First-principles data

DFT (r2SCAN) run on rhombohedral YGaH6 (space group R-3m), (0001)-plane biaxial strain: -1% finished: volume = 8.4 Å³ per atom
DFT (r2SCAN) run on YCuTl5 (space group P4/mmm), on the lattice of YCuIn5 (remark: without LO-TO splitting) finished: highest zone-center phonon = 157 cm⁻¹